Task: estimate the transition-state theory on optB88-vdW//r2SCAN+rVV10 result for the reaction [C2H6N]* + MoO2Cl2 → Cl* + [C2H6N]MoO2Cl at a full inhibitor layer of (dimethylamino)trimethylsilane (bound by SiMe3(NMe2) + F* → C2H6N* + SiC3H9F; 2.5 per nm²) on amorphous HfO2 with 6.7 F per nm² (1.19 nm² cell, gas at 10 Pa) (remark: not checked against measurements; from a constrained structure, not a true saddle; one patch of a glass that a learned potential made; the slab has a lower form; with estimated vibrations).
Answer: log10(r_net / s⁻¹) per site at 250 °C, competing reactions neglected -1.2, log10(r_net / s⁻¹) per site at 400 °C, competing reactions neglected -1.1 and log10(r_net / s⁻¹) per site at 550 °C, competing reactions neglected -1.1

Q: What does transition-state theory on rev-vdW-DF2//r2SCAN+rVV10 give for the reaction [C2H5O]* + Mo(cht)(CO)3 → [C2H5O]Mo(cht)(CO)2* + CO (Mo(cht)(CO)3 = tricarbonyl(cycloheptatriene)molybdenum) at a full inhibitor layer of ethanol (bound by EtOH → C2H5O* + ½ H2; 6.7 per nm²) on TiN(100) (clean surface) (1.78 nm² cell, gas at 10 Pa) (remark: not checked against measurements; from a constrained structure, not a true saddle; its electronic state is in doubt; the final products' energy is unknown; with estimated vibrations)?
A: The log10(r_net / s⁻¹) per site at 150 °C, competing reactions neglected is -58.3, the log10(r_net / s⁻¹) per site at 250 °C, competing reactions neglected is -47.8 and the log10(r_net / s⁻¹) per site at 350 °C, competing reactions neglected is -40.6.

Q: What does transition-state theory on rev-vdW-DF2//r2SCAN+rVV10 give for the reaction RuO4 → RuO3* + O* at a full inhibitor layer of 1-octanethiol (bound by OctSH → C8H17S* + ½ H2; 5.7 per nm²) on clean Ru(0001) (1.57 nm² cell, gas at 10 Pa) (remark: not checked against measurements; from a constrained structure, not a true saddle; other bonds change too; the inhibitors move aside, over an unknown barrier; the rate leaves out the wait in a deeper state, so may be far too fast; the top may be a constrained point on the way into the layer; with estimated vibrations)?
A: The log10 of the reverse rate constant in s⁻¹ at 250 °C is -16.6.

Q: What does r2SCAN+rVV10 give for the reaction [C7H7N]H* + Ru(EtCp)2 → [C7H7N]Ru(EtCp)* + EtCpH (Ru(EtCp)2 = bis(ethylcyclopentadienyl)ruthenium) at a full inhibitor layer of p-toluidine (bound by toluidine → C7H8N* + ½ H2; 4.0 per nm²), less one molecule per cell, on clean Cu(111) (1.48 nm² cell) (remark: not checked against measurements)?
A: The net reaction energy with reactants and products at infinite separation is 0.08 eV.

Q: What does optB88-vdW//r2SCAN+rVV10 give for the reaction HfCp(NMe2)3 → C11H22HfN3* + H* (by C-H scission, on the surface's metal atoms; HfCp(NMe2)3 = (cyclopentadienyl)tris(dimethylamido)hafnium) on (110)-oriented Mo with a (2×1) superstructure of O in threefold hollows (one O per two surface Mo atoms) (1.12 nm² cell) (remark: not checked against measurements; other bonds change too)?
A: The E(adsorbed products) − E(separated reactants) is -2.40 eV.

Q: What does transition-state theory on rev-vdW-DF2//r2SCAN+rVV10 give for the reaction Mo(NMe2)4 → Mo(NMe2)3* + NMe2* (Mo(NMe2)4 = tetrakis(dimethylamido)molybdenum) at a full inhibitor layer of butanethiol (bound by BuSH → C4H9S* + ½ H2; 6.1 per nm²), less one molecule per cell, on bare W(110) (1.48 nm² cell, gas at 10 Pa) (remark: not checked against measurements; from a constrained structure, not a true saddle; its electronic state is in doubt; the reference layer relaxed to a lower form; with estimated vibrations)?
A: The log10 of the rate constant from the adsorbed state in s⁻¹ at 250 °C is -61.1.

Task: estimate the transition-state theory on optB88-vdW//r2SCAN+rVV10 result for MoCl5 adsorbed on a full inhibitor layer of ethanol (bound by EtOH + OH* → C2H5O* + H2O; 4.7 per nm²), less one molecule per cell, on amorphous Ta2O5 with 4.7 OH per 100 Å² of surface (1.27 nm² cell, gas at 10 Pa) (remark: not checked against measurements; it binds more strongly between the inhibitors; one patch of a glass that a learned potential made; rates may be too high at low temperature; the slab has a lower form; with estimated vibrations).
Answer: log10 of the equilibrium site occupancy (fraction of sites) by the intact molecule at 400 °C, neglecting reactions -3.6

Q: What does r2SCAN+rVV10 give for (cyclopentadienyl)trimethoxohafnium adsorbed on bare cubic TaN(100), distorted (1.54 nm² cell) (remark: the ideal slab's distortion is peculiar to this cell)?
A: The nearest-neighbour distance from the molecule's Hf to surface N is 2.22 Å, the nearest-neighbour distance from the molecule's O to surface Ta is 2.10 Å, the adsorption-induced elongation of the molecule's longest-stretched Hf-O bond is 18 % and the total Bader charge of the adsorbed molecule is -0.60 e.

Q: What does transition-state theory on HSE06-D3(BJ)//r2SCAN+rVV10 give for the reaction Ru(EtCp)* + H2 → RuH(EtCp)* + H* (with that H on an atom that held the fragment) on Cu2O(100) with 5.6 bridging OH per nm² (a model of copper's native oxide), carrying the product of O-H* + Ru(EtCp)(NC4H4) → O-Ru(EtCp)* + pyrrole (1.43 nm² cell, gas at 10 Pa) (remark: not checked against measurements; a lower path may exist; the precursor's own reaction is doubtful; the product can fall back, so it assumes a further step that takes 1 s; with estimated vibrations)?
A: The log10(r_net / s⁻¹) per site at 150 °C, competing reactions neglected is -14.3, the log10(r_net / s⁻¹) per site at 250 °C, competing reactions neglected is -13.5, the log10(r_net / s⁻¹) per site at 350 °C, competing reactions neglected is -13.0 and the log10(r_net / s⁻¹) per site at 450 °C, competing reactions neglected is -12.6.

Task: estimate the r2SCAN+rVV10 result for the reaction [C4H12NSi]* + RuCpEt(CO)2 → [C4H12NSi]Ru(C5H5)Et(CO)* + CO (RuCpEt(CO)2 = dicarbonyl(cyclopentadienyl)(ethyl)ruthenium) at a full inhibitor layer of bis(dimethylamino)dimethylsilane (bound by SiMe2(NMe2)2 + H* → SiC4H12N* + C2H7N; 2.1 per nm²) on amorphous SiO2 with 4.1 OH per 100 Å² of surface (1.45 nm² cell) (remark: not checked against measurements; from a constrained structure, not a true saddle; one patch of a glass that a learned potential made; the slab has a lower form).
Answer: ETS − E(separated reactants) 1.80 eV and Ea from the adsorbed state 2.58 eV

Q: What does rev-vdW-DF2//r2SCAN+rVV10 give for the reaction Si-H* + RuO4 → Si-(RuO4·H)* on (2×1)-reconstructed Si(100) with each dimer capped by one NH2 and one H (NH2 groups all on the same side of the row) (1.18 nm² cell) (remark: not checked against measurements)?
A: The adsorbed-product state energy with respect to the isolated reactants (with annealing of the surface) is -3.88 eV.

Task: estimate the transition-state theory on ωB97M-V//r2SCAN+rVV10 result for bis(acetylacetonato)dioxomolybdenum adsorbed on a full inhibitor layer of acetic acid (bound by AcOH + OH* → C2H3O2* + H2O; 5.4 per nm²) on amorphous Al2O3 with 7.2 OH per nm² (1.11 nm² cell) (remark: not checked against measurements; crowded by its periodic images; one patch of a glass that a learned potential made; the reference layer relaxed to a lower form; the slab has a lower form; with estimated vibrations).
Answer: Arrhenius desorption activation energy of the intact molecule at 250 °C 0.97 eV, log10 of the rate coefficient for molecular desorption in s⁻¹ at 150 °C 7.0, log10 of the rate coefficient for molecular desorption in s⁻¹ at 250 °C 9.2 and log10 of the rate coefficient for molecular desorption in s⁻¹ at 350 °C 10.7